Computed values

Formula, Case, Functional, Remark, Average inverse phonon lifetime due to defects at 1.5 THz [ns⁻¹], Average inverse phonon lifetime due to defects at 2 THz [ns⁻¹], Average inverse phonon lifetime due to defects at 3 THz [ns⁻¹], Average inverse phonon lifetime due to defects at 4 THz [ns⁻¹], Average inverse phonon lifetime due to defects at 6 THz [ns⁻¹], Average inverse phonon lifetime due to defects at 8 THz [ns⁻¹]
tetragonal rutile stannic oxide, "H substitutional on O, [defect] = 1×10²⁰ cm⁻³, q = +1, ignoring scattering from mobile carriers", HSE06 (partly with r2SCAN force constants) + T-matrix and Boltzmann transport, the same calculation in r2SCAN missed its lab check on dopants that give free carriers; the defect's scattering is probably a little low, 15, 150, 71, 41, 40, 52